PBEsol gives a single Rh adatom on α-cristobalite SiO2(101) with 4.9 Si-CH3 per nm² (unreacted with the surface) (remark: the same calculation in r2SCAN+rVV10 missed its lab check; an atom lies within the surface) an adsorption energy relative to the isolated gas-phase atom (positive = exothermic) of 2.45 eV.
HSE06 (partly with r²SCAN force constants) + T-matrix and Boltzmann transport predicts that interstitial H in cubic BN [F-43m] (-1 charge state, excluding phonon scattering by free carriers) (remark: the same calculation in r2SCAN missed its lab check on dopants that give free carriers; the defect's scattering is probably a little low) has a kL (300 K, defect conc. 1e17 cm⁻³) of 903 W m⁻¹ K⁻¹, a 300 K lattice thermal conductivity at a defect density of 1E18 cm-3 of 889 W m⁻¹ K⁻¹, a kL (300 K, defect conc. 1e19 cm⁻³) of 781 W m⁻¹ K⁻¹, a lattice thermal conductivity κL (300 K, 1e20 defects/cm³) of 472 W m⁻¹ K⁻¹ and a phonon thermal conductivity at 300 K and a defect density of 1 × 10²¹ cm⁻³ of 214 W m⁻¹ K⁻¹.
RPBE on rescaled rev-vdW-DF2 geometries predicts that Ti in place of one Si atom 4.2 Å below the Si-terminated MnP-type RhSi(011) surface (axes b < a < c) (remark: the same calculation in rev-vdW-DF2 missed its lab check on pure metals) has a formation energy of substitutional Ti on the Si site (referenced to the elemental solids) of 1.09 eV.
r2SCAN predicts that Cl on C's site next to P on C's site in 4H-SiC [P63mc] (4H polytype, charge -1, C1 symmetry, atom: the defect's P, with 4 Si as neighbours) has an ωE (stiffest axis, all other atoms clamped) of 527 cm⁻¹, an Einstein wavenumber along the intermediate principal axis (all other atoms fixed) of 500 cm⁻¹ and an Einstein-oscillator wavenumber ν̃_E for one atom vibrating along its axis of smallest force constant in an otherwise rigid lattice of 424 cm⁻¹.